An In atom (bonded to 6 O; 3.74 Å from the defect) at an O vacancy (charge +2; the missing O was bonded to 1 In, 1 Ga and 2 Zn; nearest metals Zn at 2.2 Å, Zn at 2.4 Å, In at 2.4 Å, Ga at 3.0 Å and In at 3.6 Å) in amorphous-phase InGaZnO4 was studied in r2SCAN meta-GGA (remark: such values missed their lab check, which had only other elements; a learned potential made the glass; includes a lasting rearrangement of the glass; the sign means little, as η is near 1), where its quadrupole coupling C_Q of ¹¹⁵In equals 156 MHz and its field-gradient asymmetry η equals 0.98.
the gas-phase dissociative electron attachment e⁻ + InMe(O2CH) → In(O2CH)⁻ + CH3 was studied in B2GP-PLYP-D3(BJ)//ωB97X-D3(BJ) (remark: not checked against measurements), where its thermochemical threshold energy at 0 K equals 0.33 eV.
Within r²SCAN+rVV10//rev-vdW-DF2, an adlayer of C6H6 on Mo/N-terminated β-Mo2N(001) (1.62 nm² cell) (remark: not checked against measurements; at best metastable in rev-vdW-DF2; a forced packing, past saturation) is found to have a mean adsorption energy per adsorbate (negative if bound) (3.1 per nm²) of -1.62 eV and a mean adsorption energy per adsorbate (negative if bound) (3.7 per nm²) of -0.48 eV.
A C atom (in a molecule with no bond to the surface; bonded to 2 H and 2 C; one of 2 alike) of intact adsorbed 3-hexyne on amorphous SiO2 with 4.1 OH per nm² (coverage 0.69 per nm²) was studied in PBEsol ΔSCF on r²SCAN+rVV10 geometries (remark: not checked against measurements; one small patch, and a learned potential made the glass; the surface is metastable, as it has a lower form), where its core-level C 1s binding-energy shift (relative to C bonded to 2 H and 2 C in gaseous hexyne) equals -0.20 eV.
Within RPBE on rescaled rev-vdW-DF2 geometries, Ni in place of one Pd atom 1.9 Å below the Pd(100) surface (remark: the same calculation in rev-vdW-DF2 missed its lab check on pure metals) is found to have a substitution energy (Ni taken from ferromagnetic solid Ni, Pd returned to solid Pd) of 0.18 eV.
A Mn-on-Zr substitution (MnZr) in m-zirconia (lowest-energy structure taken separately for each charge) was studied in r2SCAN meta-GGA (remark: the supercell may bias an open shell's anisotropy; not checked against measurements), where its slope of the formation energy with tensile biaxial strain in the (001) plane (charge -2, Fermi level at the valence band top) equals -96 meV/% and its slope of the formation energy with tensile strain under uniaxial stress along [100] (charge -2, Fermi level at the valence band top) equals -90 meV/%.
the aqueous cleavage of the Si-H bond of Si(SiH3)F2-H (a cluster model of silicon) by F⁻ (3 further explicit waters, etchant at 1 mol/L, associative path) was studied in PBE0-D3(BJ)/SMD//B3LYP-D4 (remark: this method missed its lab check), where its Gibbs energy barrier at 25 °C (largest rise from the reactants or any minimum reached first, even off the path) equals 91.4 kJ/mol and its log10 of the Eyring rate per bond in s⁻¹ (25 °C, 1 mol/L of etchant) equals -3.2.
An O atom (bonded to 2 In and 2 Ga at 1.86 to 2.33 Å) in amorphous indium gallium oxide with an atomic In:Ga ratio of 1:2 (quenched structure 1, no defects) was studied in LAK on r²SCAN geometries (remark: such values missed their lab check; a learned potential made the glass), where its quadrupole coupling C_Q of ¹⁷O equals 2.94 MHz.